compound & symmetry & system & method & remark & result \\
\hline
rearranged amorphous SiO2 with free OH, then modified by adding 4.1 HCl per nm² & - & recoil ejection of SiCl2 from the surface, whole SiCl2 group kicked along the outward surface normal, 2 Si–O bonds to the surface, group's Si atom 1.29 Å below the topmost atom, 1.45 nm² cell, 0 K & RPBE on r²SCAN geometries & not checked against measurements; a learned potential made the glass & unrelaxed binding energy of SiCl2 (cost of removal as a neutral unit, all atoms fixed) 9.02 eV \\
reaction Ru(Me-amd)2(CO)2* → Ru(CH3NC(CH3)NCH2)(Me-amd)(CO)2* + H* on Ru(10-15) precovered with 5.9 Si per nm² & - & 1.69 nm² cell, Me-amd: N,N'-dimethylacetamidinate & harmonic transition-state theory on rev-vdW-DF2 & this method missed its lab check on clean surfaces' barriers; may be too fast, as any rise to the separated fragments isn't counted & log10 of the reaction probability per incident gas molecule at 300 °C 0.0 \\
gas-phase ligand exchange via proton transfer WBr5 + HN(CH3)2 → W(N(CH3)2)Br4 + HBr & - & - & transition-state theory with Eckart tunneling on PW6B95-D3(BJ)//ωB97X-D3(BJ) & the same calculation in ωB97M-V missed its lab check on rates; strong spin-orbit coupling is left out & common logarithm of the high-pressure limiting rate coefficient in cm³ molecule⁻¹ s⁻¹ at 100 °C -18.7; common logarithm of the high-pressure limiting rate coefficient in cm³ molecule⁻¹ s⁻¹ at 200 °C -17.9; common logarithm of the high-pressure limiting rate coefficient in cm³ molecule⁻¹ s⁻¹ at 300 °C -17.4; common logarithm of the high-pressure limiting rate coefficient in cm³ molecule⁻¹ s⁻¹ at 400 °C -17.0 \\
the reaction CH3C* → CH3* + C* on Rh(100) & - & - & RPBE//rev-vdW-DF2 & not checked against measurements & ΔE_rxn (species adsorbed separately) 0.30 eV \\
amorphous Al2O3 on (-201) β-Ga2O3 & - & O atom (bonded to 3 Al at 1.77 to 1.92 Å; 3.2 Å from the defect's centre; 3.2 Å into the amorphous Al2O3 from the interface) at an O vacancy with added H (charge +1; 0.9 Å into the amorphous Al2O3 from the interface) in a stack & HSE06 ΔSCF & atoms' shifts narrowly missed their lab check; one small model of the interface; the glass has partly ordered; includes this model's interface dipole & core-level O 1s binding-energy shift relative to the mean line inside the β-Ga2O3 without the defect 0.54 eV \\
amorphous InGaO_x (In/Ga = 3/1) & - & O atom (bonded to 3 In and 1 Ga; to 4 In without the defect; 2.54 Å from the defect) at interstitial H (charge -1; as H on metal; nearest metals In at 1.8 Å, In at 1.9 Å, Ga at 2.8 Å, In at 3.1 Å and In at 3.4 Å) & r2SCAN & such values missed their lab check; a learned potential made the glass; usually not the lowest form at this charge & ¹⁷O C_Q -3.54 MHz; electric-field-gradient (EFG) asymmetry η 0.54 \\
aqueous oxidation of the Si-Si bond of Si(AsH2)(SiH3)(OH)-SiH3 (a cluster model of silicon with arsenic) by H2O2 & - & stepwise oxidation mechanism, 3 additional explicit waters, etchant concentration 1 mol/L & ωB97M-V/SMD//B3LYP-D4 & this method missed its lab check & gas-phase electronic energy term in the Gibbs free energy barrier ΔG‡ at 25 °C -10.0 kJ/mol; contribution of implicit solvation to the free energy of activation at 25 °C 49.4 kJ/mol; ZPE part of the Gibbs barrier (25 °C) -0.3 kJ/mol; thermal enthalpy part of the Gibbs energy barrier at 25 °C 0.4 kJ/mol \\
clean GaN(10-10) & - & reaction NH3(g) → NH2* + H* (dissociative adsorption; NH2 goes to the Sc atom and H to the N atom) at two bonded surface atoms (bare Sc and bare N), 1.32 nm² cell & RPBE//r²SCAN+rVV10 & not checked against measurements & adsorption energy of the reactant before it reacts (negative values mean binding) -1.09 eV; E(product) − E(separated reactants) -1.33 eV \\
the reaction Ti(N(CH3)2)3Cp(g) + 2/3 Si3H8(g) → TiSi2(s) + CpH(g) + 3 CH3NCH2(g) + 11/3 H2(g) & - & - & RPBE//rev-vdW-DF2 & this method missed its lab check, putting depositions too far uphill & electronic energy of reaction 2.93 eV; reaction Gibbs energy at 200 °C with all gaseous species at partial pressures of 1 bar -1.45 eV; reaction Gibbs energy at 300 °C with all gaseous species at partial pressures of 1 bar -2.23 eV; reaction Gibbs energy at 400 °C with all gaseous species at partial pressures of 1 bar -3.02 eV \\
amorphous In-Zn oxide (In:Zn = 1:3) & - & O atom (bonded to 1 In and 3 Zn; 2.77 Å from the defect) at an O vacancy with one H 3.9 Å away (charge -1; as H on metal; the missing O was bonded to 1 In and 3 Zn; the metals nearest to the vacant site are Zn at 1.5 Å, Zn at 1.7 Å, Zn at 1.8 Å, Zn at 2.6 Å and Zn at 2.9 Å) & r2SCAN & such values missed their lab check; a learned potential made the glass; metals trap two of the electrons, and in HSE06 such forms are almost never as stable as charge +1 & ¹⁷O C_Q 3.01 MHz; electric-field-gradient (EFG) asymmetry η 0.20 \\
initially clean monoclinic WO3(001) with 5.5 O per nm² each replaced by 2 F & - & 1.08 nm² slab cell & RPBE//r²SCAN+rVV10 & a rebuilt layer, which a real surface needn't reach & ΔV_vac relative to the unmodified surface, referenced to the bulk-like potential in the slab interior 0.90 eV \\
hexagonal La2O3 & P-3m1 & F on O's site next to a vacancy of O, charge -1, spin 1, on the O site with 6 La at a mean 2.73 Å and the O site with 4 La at a mean 2.39 Å, about Cs symmetry, nucleus: F with 6 La at 2.67 to 2.95 Å and 3 O at 2.96 to 3.06 Å, part of the defect, 4.91 Å from the atom with the most spin & r²SCAN on HSE06 geometries & in a test radical the isotropic part was over 25% off the all-electron value & isotropic part of the fluorine-19 hyperfine coupling 33.2 MHz; anisotropic ¹⁹F hyperfine constant b (A∥ = a + 2b) 6.48 MHz \\